DFT results

## ordered Sn1.5GeSi0.5N4 in Pm, no. 6, uniaxially strained by +1.5% along [100], zero transverse strain
DFT-PBE results
remark: doubtful
hole mass (harmonic mean over directions): 1.726 m_e

## marcasite-type RuAs2 in Pnnm
DFT-r2SCAN results
hole mass (harmonic mean over directions): 0.287 m_e

## nickel germanate (Ni2GeO4) in Fd-3m, no. 227, (001) in-plane biaxial strain of -0.75%
mBJ results
hole mass (harmonic mean over directions): 1.892 m_e
largest spin moment on one atom: 1.777 μB
experimental value: unstrained Ni2GeO4 (cubic, Fd-3m): ordered moment = 2.2 μB (for Ni, 4.2 K)

## Ba3 Hf1 O9 Ti2 in Amm2, no. 38, uniaxially strained by +2.4% along [001], zero transverse strain
DFT-r2SCAN results
remark: doubtful
hole mass (harmonic mean over directions): 1.334 m_e

## Bi3 Ge1 S7 Sb1 in P3m1, no. 156
rev-vdW-DF2 results
hole mass (harmonic mean over directions): 0.409 m_e

## zinc silicon nitride (ZnSiN2) in P3m1, no. 156
AM05 results
hole mass (harmonic mean over directions): 0.620 m_e

## Ba2 Nb1 O6 Sc1 in P4/mmm, no. 123
rev-vdW-DF2 results
hole mass (harmonic mean over directions): 1.569 m_e

## Mo1 S1 Se1 in P-6m2, no. 187
GFN1-xTB (tight binding) results
remark: doubtful: it relaxed to a cell whose proportions differ from the given one's by over 8%
hole mass (harmonic mean over directions): 1.459 m_e